First-principles data

RaBiO2I [Cmcm], Te substituting for I, 1 in 8
functional: PBEsol
remark: doubtful: the cell isn't fully relaxed
net spin moment of the cell: 1 μB
largest spin moment on one atom: 0.642 μB

wurtzite ZnSe [#186], Ta atom occupying a Zn lattice site ($\mathrm{Ta_{Zn}}$), on 1 of 24 sublattice sites
functional: PBEsol
remark: doubtful: the moment doesn't fit the electron count, so bands are partly filled on this k-mesh
net spin moment of the cell: 2.75 μB
largest spin moment on one atom: 1.310 μB

ferrous pseudobrookite (FeTi$_2$O$_5$), neutral O-site vacancy ($\mathrm{V_{O}}$) (next to 2 Fe and 2 Ti), cell size N$_{atoms}$ = 48
functional: PBEsol
net spin moment of the cell: 22 μB
largest spin moment on one atom: 3.359 μB

rhombohedral Na$_2$LiIrCl$_6$ [#146], neutral Ir-site vacancy ($\mathrm{V_{Ir}}$), cell size N$_{atoms}$ = 40
functional: optB86b-vdW+U
net spin moment of the cell: 3.001 μB
largest spin moment on one atom: 0.471 μB

Ag2Al2S3Te [C2], As substituting for S (site 1 of 2), 1 in 12
functional: BLYP
remark: doubtful
net spin moment of the cell: 0.331 μB
largest spin moment on one atom: 0.073 μB

Ge2STe [Pmc21], Al substituting for Ge (next to 1 S), 1 in 16
functional: DD-r2SCANH
remark: doubtful
net spin moment of the cell: 0.500 μB
largest spin moment on one atom: 0.054 μB

Sc3In2Ga2N7 [R3m], Si substituting for N (site 3 of 7), 14.3% Si
functional: LDA
remark: doubtful
net spin moment of the cell: 0.000 μB
largest spin moment on one atom: 0.000 μB

WMo3Se7Te [P3m1], In substituting for W, 1 in 4
functional: LDA
remark: doubtful
net spin moment of the cell: 0.076 μB
largest spin moment on one atom: 0.013 μB

Fr2NaAlCl6 [Fm-3m], Pb substituting for Na, 1 in 4
functional: BEEF-vdW
net spin moment of the cell: 0.998 μB
largest spin moment on one atom: 0.257 μB

rhombohedral B$_5$P$_2$AsSb$_2$ [#160], Sn atom occupying a Sb lattice site ($\mathrm{Sn_{Sb}}$) (site 2 of 2), on 1 of 6 sublattice sites
functional: r2SCAN
remark: doubtful
net spin moment of the cell: 0.224 μB
largest spin moment on one atom: 0.028 μB

chalcopyrite AgInS$_2$, Cr atom occupying an In lattice site ($\mathrm{Cr_{In}}$), on 1 of 10 sublattice sites
functional: r2SCAN
net spin moment of the cell: 3 μB
largest spin moment on one atom: 2.910 μB

orthorhombic AgC$_4$N$_3$ [#46], Pt atom occupying an Ag lattice site ($\mathrm{Pt_{Ag}}$), on 1 of 6 sublattice sites
functional: vdW-DF-cx
net spin moment of the cell: 1 μB
largest spin moment on one atom: 0.510 μB

monoclinic NbSeI$_3$ [#15], Sb atom occupying a Se lattice site ($\mathrm{Sb_{Se}}$), on 1 of 8 sublattice sites
functional: r2SCAN+D3(BJ)-ATM
net spin moment of the cell: 1 μB
largest spin moment on one atom: 0.253 μB

monoclinic ZrTi$_2$N$_2$O$_3$ [#12], C atom occupying a N lattice site ($\mathrm{C_{N}}$) (next to 4 Ti), on 1 of 12 sublattice sites
functional: vdW-DF2
net spin moment of the cell: 0.999 μB
largest spin moment on one atom: 0.297 μB

orthorhombic Al$_4$CO$_4$ [#36], Cl atom occupying a C lattice site ($\mathrm{Cl_{C}}$), on 1 of 4 sublattice sites
functional: WC
net spin moment of the cell: 1 μB
largest spin moment on one atom: 0.252 μB

monoclinic In$_4$Ga$_3$AlP$_8$ [#6], neutral Ga-site vacancy ($\mathrm{V_{Ga}}$) (site 2 of 3), cell size N$_{atoms}$ = 32
functional: r2SCAN
remark: doubtful: the moment doesn't fit the electron count, so bands are partly filled on this k-mesh
net spin moment of the cell: 0.841 μB
largest spin moment on one atom: 0.145 μB

tetragonal Mg$_2$Cd$_3$S$_4$Te [#119], Cu atom occupying a Mg lattice site ($\mathrm{Cu_{Mg}}$), with 10% copper
functional: r2SCAN+D3(BJ)-ATM
net spin moment of the cell: 0.956 μB
largest spin moment on one atom: 0.325 μB

β-InSe, Zr atom occupying an In lattice site ($\mathrm{Zr_{In}}$), on 1 of 16 sublattice sites
functional: r2SCAN+rVV10
remark: doubtful: the moment doesn't fit the electron count, so bands are partly filled on this k-mesh
net spin moment of the cell: 0.778 μB
largest spin moment on one atom: 0.330 μB

triclinic HfAt$_4$ [#2], neutral At-site vacancy ($\mathrm{V_{At}}$) (2-fold site), cell size N$_{atoms}$ = 30
functional: r2SCAN+D3(BJ)
net spin moment of the cell: 1 μB
largest spin moment on one atom: 0.310 μB

cubic YMnCo$_4$ [#216], Re atom occupying a Mn lattice site ($\mathrm{Re_{Mn}}$), on 1 of 4 sublattice sites
functional: MS0
remark: doubtful
net spin moment of the cell: 34.11 μB

trigonal LiRuF$_6$ [#149], neutral H in an interstitial position ($\mathrm{H_{i}}$), cell size N$_{atoms}$ = 24
functional: r2SCAN
net spin moment of the cell: 8 μB
largest spin moment on one atom: 2.147 μB

orthorhombic BaO$_8$Cl$_2$ [#70], neutral H in an interstitial position ($\mathrm{H_{i}}$), cell size N$_{atoms}$ = 44
functional: r2SCAN
net spin moment of the cell: 1 μB
largest spin moment on one atom: 0.247 μB

CuInHfSe4 [Imma], Mn substituting for Cu, 1 in 4
functional: PBEsol
remark: doubtful: the moment doesn't fit the electron count, so bands are partly filled on this k-mesh
net spin moment of the cell: 4.905 μB
largest spin moment on one atom: 3.974 μB

FrMnBr3 [P63/mmc], Te substituting for Br, 1 in 18
functional: LDA+U
remark: not the ground state
net spin moment of the cell: 29 μB
largest spin moment on one atom: 4.566 μB

L12 Ni$_3$Fe, Ge atom occupying a Ni lattice site ($\mathrm{Ge_{Ni}}$), on 1 of 24 sublattice sites
functional: optB86b-vdW
remark: doubtful
net spin moment of the cell: 36.54 μB

cubic Rb$_2$ReBr$_6$ [#225], neutral Re interstitial ($\mathrm{Re_{i}}$), cell size N$_{atoms}$ = 36
functional: PBEsol
remark: not the ground state
net spin moment of the cell: 9 μB
largest spin moment on one atom: 1.908 μB

MoO$_3$-II, Lu atom occupying a Mo lattice site ($\mathrm{Lu_{Mo}}$), on 1 of 8 sublattice sites
functional: optB86b-vdW
net spin moment of the cell: 2.999 μB
largest spin moment on one atom: 1.161 μB

orthorhombic ordered In$_{0.6}$Ga$_{0.4}$N [#44], neutral Ga-site vacancy ($\mathrm{V_{Ga}}$), cell size N$_{atoms}$ = 30
functional: PBEsol
net spin moment of the cell: 2.984 μB
largest spin moment on one atom: 0.545 μB

monoclinic W$_3$ReSSe$_7$ [#6], N atom occupying a Se lattice site ($\mathrm{N_{Se}}$) (site 5 of 7), with 7.14% nitrogen
functional: HSE06
remark: doubtful
net spin moment of the cell: 0.556 μB

MnGa2S2Se2 [P1], Sn substituting for Ga (site 2 of 2), 1 in 10
functional: r2SCAN
net spin moment of the cell: 24 μB
largest spin moment on one atom: 4.380 μB

VOF3, neutral O vacancy in a sheet, 40-atom cell
functional: r2SCAN
net spin moment of the cell: 2 μB

cubic YGaF$_6$ [#225], neutral Y-site vacancy ($\mathrm{V_{Y}}$), cell size N$_{atoms}$ = 32
functional: vdW-DF2
net spin moment of the cell: 3 μB
largest spin moment on one atom: 0.411 μB